Simulation summary

When a Sb atom (bonded to 3 N, and to 2 Cu of the surface) of intact adsorbed Sb(NMe2)3 on bare Cu(111) (coverage 1.14 per nm²) is calculated with PBEsol ΔSCF on r²SCAN+rVV10 geometries (remark: not checked against measurements), the core-level Sb 3d5/2 binding-energy shift (relative to Sb bonded to 3 N in gaseous Sb(NMe2)3, after adding the adsorbate-free surface's work function) is -1.76 eV.
When a Sb atom (in C4H10O2Sb; bonded to 2 O, and to Si of the surface) of the adsorbed product of the step Si-H* + Sb(OEt)3 → Si-Sb(OEt)2* + EtOH on Si(100)-(2×1):H with H–Si–Si–H dimers (coverage 0.85 per nm²) is calculated with PBEsol ΔSCF on r²SCAN+rVV10 geometries (remark: not checked against measurements; the product may have lower forms; less sure, as electrons probably drifted into a level that the hole pulls down), the core-level Sb 3d5/2 binding-energy shift (relative to Sb bonded to 3 O in gaseous Sb(OEt)3) is -1.96 eV.
We ran r²SCAN ΔSCF on r²SCAN+rVV10 geometries on a Sb atom (in C8H24GeO2SbSi2; bonded to Ge and 2 Si) of the adsorbed product of the step O-Ge(OMe)3* + Sb(SiMe3)3 → O-Ge(OMe)2(Sb(SiMe3)2)* + SiMe3(OMe) (earlier: Ge(OMe)4 binds at O-H and loses OMe as MeOH) on α-cristobalite SiO2(101) surface with 4.9 single silanol groups per nm² (coverage 0.61 per nm²) (remark: not checked against measurements; the product may have lower forms; less sure, as electrons probably drifted into a level that the hole pulls down) and found that its core-level Sb 3d5/2 binding-energy shift (relative to Sb bonded to 3 Si in gaseous Sb(SiMe3)3) is 1.06 eV and its final-state (screening) part of the Sb 3d5/2 shift (relative to Sb bonded to 3 Si in gaseous Sb(SiMe3)3) is -0.55 eV.